otherwise passivated Si(001)-(2×1):H surface, reaction GeH3Cl(g) → GeH3* + Cl* (dissociative adsorption) at the two atoms of one dimer (bare Si and bare Si), 2.36 nm² supercell; r2SCAN+rVV10 (remark: this method missed its lab check on barriers); activation barrier (from the adsorbed state) 0.12 eV; transition-state energy (relative to the separated reactants) -0.43 eV; reverse barrier 2.44 eV
α-cristobalite SiO₂(101) terminated by 4.9 non-geminal single silanol groups per nm², reaction O-MoCl4* + AlEt3 → O-MoEtCl3* + AlEt2Cl (ligand swap with a co-reactant; following O-H* + MoCl5 → O-MoCl4* + HCl; the grafted Mo is bonded to one O of the surface), 1.63 nm² surface cell; r2SCAN+rVV10 (remark: not checked against measurements; no saddle was found; the barrier from the intact adsorbed state is unknown); activation barrier (from the start of the path) 0.00 eV; overall barrier (largest rise from any state to a later one, desorption included) 1.35 eV